[r2SCAN+rVV10] adsorbed H monomer on clean θ-TaN(0001) (Ta-terminated) (remark: this method missed its lab check on barriers; the program warned about an electronic state; the slab's magnetism may be an artefact): hopping barrier along the easiest diffusion direction = 0.338 eV
[RPBE] a single Cu adatom on Ru(0001) with Ta in a quarter of its top layer (remark: not checked against measurements; the added element's arrangement is assumed): hopping barrier along the easiest diffusion direction = 0.272 eV
[r2SCAN+rVV10] a single Rh adatom on W(110), with half a layer of O in threefold hollows (2×1) (remark: this method missed its lab check on barriers; the adatom is metastable, as it's lower once it enters or rearranges the surface): hopping barrier along the easiest diffusion direction = 1.024 eV, activation energy for surface diffusion by hopping, second-lowest-barrier direction = 1.730 eV
[PBEsol] Mo adatom (single) on Mo(110), top layer Mo_3Pb in composition (remark: not checked against measurements; the adatom is metastable, as it's lower once it enters or rearranges the surface; the added element's arrangement is assumed): hopping barrier along the easiest diffusion direction = 1.539 eV, Ea for exchange with a surface atom = 1.680 eV
[r2SCAN+rVV10] a single Cu adatom on bare WC(0001), ending in W (remark: this method missed its lab check on barriers): hopping barrier along the easiest diffusion direction = 0.213 eV
[PBEsol] a single Ru adatom on Cu(111) with Pd in a quarter of its top layer (remark: not checked against measurements; the added element's arrangement is assumed): hopping barrier along the easiest diffusion direction = 0.248 eV
[RPBE] H adatom on Co(0001) (remark: the same calculation in r2SCAN+rVV10 missed its lab check on barriers): hopping barrier along the easiest diffusion direction = 0.160 eV
[RPBE] Ag adatom on Ir(111) (remark: the same calculation in r2SCAN+rVV10 missed its lab check on barriers): hopping barrier along the easiest diffusion direction = 0.087 eV
[PBEsol] Mo adatom on Zr(0001) (remark: the same calculation in r2SCAN+rVV10 missed its lab check on barriers; a lower route may have been missed; functionals disagree on its spin): hopping barrier along the easiest diffusion direction = 0.416 eV
[r2SCAN+rVV10] single Mo adatom on Ta(110) with 0.25 ML Ti substituted into the top layer (remark: not checked against measurements; the slab's magnetism may be an artefact; the added element's arrangement is assumed): hopping barrier along the easiest diffusion direction = 0.695 eV
[PBEsol] B monomer on monolayer MoS2 (remark: the same calculation in r2SCAN+rVV10 missed its lab check on barriers; the adatom is metastable, as it's lower once it enters or rearranges the surface; it may sink or react before it hops): hopping barrier along the easiest diffusion direction = 0.339 eV
[r2SCAN+rVV10] Cu/Ni(111) (single adatom, 1.5% biaxial compression) (remark: not checked against measurements): hopping barrier along the easiest diffusion direction = 0.075 eV
[RPBE] single Rh adatom on Rh(111) with the in-plane lattice expanded by 3% in both directions (remark: not checked against measurements; the program warned about an electronic state; functionals disagree on its spin): hopping barrier along the easiest diffusion direction = 0.271 eV
[r2SCAN+rVV10] Ru/Ru(2 ML)/Pt(111) (single adatom, pseudomorphic film) (remark: not checked against measurements; the added element's arrangement is assumed): hopping barrier along the easiest diffusion direction = 0.589 eV
[rev-vdW-DF2] single ruthenium adatom on a bare InAs(110) surface (remark: the same calculation in r2SCAN+rVV10 missed its lab check on barriers; the adatom is metastable, as it's lower once it enters or rearranges the surface; it may sink or react before it hops; functionals disagree on its spin): hopping barrier along the easiest diffusion direction = 0.982 eV